| Compound | Symmetry | Case | measured | Theory | Remark | Result |
|---|---|---|---|---|---|---|
| LiSrAs | P63/mmc | - | - | HSE06 | - | computed band gap 1.86 eV |
| Y5Se2S5 | C2/m | (001) surface | - | r2SCAN | on the YS side of (001), N next to Y, H to S | dissociative adsorption barrier of gas-phase NH3 (r2SCAN) 0.33 eV; NH3 dissociation barrier relative to the adsorbed molecule at the r2SCAN level 1.57 eV; DFT-r2SCAN transition-state energy for bond cleavage in NH3 0.33 eV; r2SCAN dissociative adsorption energy of NH3 (adjacent fragments) -0.12 eV |
| Ba2CoSi | R3m | - | - | r2SCAN | - | elastic shear modulus 7 GPa; elastic modulus 17 GPa |
| Ga2GeSiSe2 | R-3m | - | - | HSE06 | - | computed Eg (direct) 1.21 eV; computed band-gap energy (incl. SOC) 1.10 eV |
| RhInSb | F-43m | - | - | r2SCAN | - | net magnetization 0.00 μ_B/atom |
| SrAg7FeV7F48 | C2/m | - | - | r2SCANh | - | E_form -2.62 eV/atom |
| RbPt2Ge2 | Fmmm | - | - | r2SCAN | - | density ρ 8.32 g/cm3; decomposition energy (negative if stable) 15 meV/atom; cohesive energy (E_coh) 4.47 eV/atom; D(EF) 0.23 per eV per atom |
| Mg3V2O8 | Cmce | - | - | r2SCAN | - | E_form -2.84 eV/atom |
| K8OSe3 | I4/mmm | - | - | SCAN | - | E_form -1.21 eV/atom |
| Cu16Mg8RuSi7Se24S8 | Cm | - | - | r2SCANh | - | mean atomic volume 21.1 Å³ per atom |
| Bi2O3 | P-421c | - | Bi2O3 (P21/c): formation enthalpy -570.7 kJ/mol (298 K) | r2SCAN | - | E_form -1.27 eV/atom |
| TaOI3 | P63/mcm | - | - | r2SCAN+rVV10 | - | compression modulus 20 GPa |
| Cu3S2 | R-3m | (0001) surface, slab: large | - | RPBE | - | energy of hydrogen adsorption with the revised Perdew–Burke–Ernzerhof (RPBE) functional 0.55 eV |
| CsCuThSeS2 | Cmcm | - | - | r2SCAN | - | E_form -1.66 eV/atom |
| NaOH·H2O | P-1 | - | NaOH(H2O) (Pbca): formation enthalpy -732.7 kJ/mol, or -1.266 eV/atom (298 K) | r2SCAN+rVV10 | - | E_form -1.30 eV/atom |
| Si | P-31m | - | Si (phase not stated): bulk modulus 99.2 GPa (single crystal, 77.2 K, from single-crystal elastic constants) | r2SCAN | - | compression modulus 79 GPa |
| Bi31MoAs16S31Cl | Pm | - | - | r2SCAN+rVV10 | - | density ρ 7.13 g/cm3; decomposition energy (negative if stable) 48 meV/atom; cohesive energy (E_coh) 3.18 eV/atom |
| cubic InN | - | - | - | r2SCAN | - | net magnetization 0.00 μ_B/atom |
| BaGe2 | P4332 | - | - | r2SCAN | - | E_form -0.58 eV/atom |
| Nb6CuTe | Pm-3 | - | - | r2SCAN | - | mean atomic volume 17.5 Å³ per atom |
| Zn2InTaN4 | I-42m | - | - | HSE06 | - | computed band gap 2.92 eV |
| Tl2Ta3HS6 | P63/mcm | - | - | r2SCAN | - | mean atomic volume 20.4 Å³ per atom |
| ThTe2 | P-3m1 | - | - | r2SCAN+rVV10 | - | computed Eg (direct) 1.96 eV; computed band-gap energy (incl. SOC) 1.60 eV |
| Ga2ZrSe4 | P3m1 | - | - | HSEsol | - | computed band gap 0.80 eV |
| Hf6C5Sb2 (0001) | R-3m | - | - | r2SCAN+rVV10 | - | work function φ 4.81 eV |
| HgTe | Pnma | - | HgTe (F-43m): formation enthalpy -33.9 kJ/mol (298 K) | r2SCAN+rVV10 | - | E_form -0.09 eV/atom |
| LaIr4Sn3Sb9 | R3 | - | - | HSE06 | - | computed Eg (direct) 0.79 eV; computed band-gap energy (incl. SOC) 0.49 eV |
| Li3VO4 (0 1 0) | Pmn21 | - | - | PBEsol | - | surface energy 0.45 J/m2 |
| BeGa2SiN4 | Pna21 | - | - | an optimally tuned hybrid (PBE-based, with a spin-orbit correction) | - | computed Eg^dir − Eg (optimally tuned hybrid) 0.00 eV |
| ScNi4Cu | F-43m | - | - | r2SCAN | the magnetic order is undecided | maximum on-site magnetic moment 0.31 μB; μ_0M_s 0.16 T; magnitude of the spin polarization at the Fermi level 41 %; energy of the lowest non-ferromagnetic order relative to the ferromagnetic state 1 meV per magnetic atom |
| B2O3 | I-43d | - | B2O3 (amorphous): density 1.843 g/cm³; B2O3 (phase not stated): cohesive energy 6.18 eV per atom | r2SCAN | - | density ρ 1.22 g/cm3; decomposition energy (negative if stable) 54 meV/atom; cohesive energy (E_coh) 6.67 eV/atom |
| Ca10Ac5P4NI20 | P1 | - | - | r2SCAN | - | elastic shear modulus 7 GPa; elastic modulus 17 GPa |